Computed values

amorphous indium gallium zinc oxide with an atomic ratio of In:Ga:Zn = 1:3:6, Zn atom (neighbours O at 1.97, 2.08 and 2.09 Å; H at 1.56 Å; nearest metal Ga at 2.97 Å; 1.56 Å from the defect) at interstitial H (charge -1; as H on metal; nearest metals Zn at 1.6 Å, Ga at 2.4 Å, Zn at 2.8 Å, Zn at 2.9 Å and Zn at 3.0 Å) / r2SCAN ΔSCF (remark: not checked against measurements; a learned potential made the glass; usually not the lowest form at this charge; without the cell's charged background, about 0.2 eV higher per unit of positive charge) / core-level Zn 2p binding-energy shift (relative to its element's mean in the defect-free film) 0.02 eV